Q: What does LDA give for SiO$_2$ (I$\bar{4}$2d, No. 122)?
A: The energy relative to the C2221 phase is -1.45 meV/atom.